{"formula": "U2Ni3Al", "sg": "P63/mmc", "xc": "PBEsol", "magnetic moment per atom [Bohr magnetons per atom]": 0.34}
{"formula": "RhAg2F8", "sg": "C2/m", "xc": "HSE06", "magnetic moment per atom [Bohr magnetons per atom]": 0.27}
{"formula": "MoRu3Al2", "sg": "P4/mmm", "case": "(101) surface, 8.5 Å film", "xc": "MACE-MPA-0 (machine-learned potential)", "surface energy per unit area [J m-2]": 2.83}
{"formula": "Al2NP", "sg": "P3m1", "case": "Se-for-P substitution (Se_{P}) (site 2 of 2), 1 of 8 replaced", "xc": "HSE06", "remark": "doubtful", "total magnetic moment per cell [Bohr magnetons]": 0.000, "largest local spin magnetic moment μ_spin [Bohr magnetons]": 0.000}
{"formula": "FeNi3B2", "sg": "C2", "case": "neutral B vacancy (next to 2 B, 4 Fe and 4 Ni), 36-atom cell, from the pure elements", "xc": "MACE-MPA-0 (machine-learned potential)", "formation energy E_f [eV]": 1.16}
{"formula": "La3Rh2In3", "sg": "P-62m", "xc": "HSE06", "V/N [Å^3/atom]": 25.6}
{"formula": "Cs2HgF4", "sg": "I4/mmm", "xc": "PBEsol", "calculated band gap [eV]": 1.96}
{"formula": "Sr3Si5", "sg": "P31m", "xc": "r2SCAN", "mean density of states in a window of roughly ±0.4 eV centred on EF [states/eV per atom]": 0.273}
{"formula": "Y3PdAg2", "sg": "P4/mmm", "xc": "PBEsol", "min. optical phonon freq. at Γ (imag. as negative) [cm^-1]": 59.78}
{"formula": "LaPdGeN", "sg": "P4/nmm", "case": "(100) face, 5.9 Å slab", "xc": "HSE06", "calculated band gap [eV]": 0.00}
{"formula": "Mg4Pd3", "sg": "R-3", "case": "Ag-for-Pd substitution (Ag_{Pd}), 1 of 12 replaced", "xc": "PET-OMat-S (machine-learned potential)", "substitution energy [eV]": 0.95}
{"formula": "YMoN3", "sg": "Ama2", "xc": "HSE06", "calculated band gap [eV]": 2.02}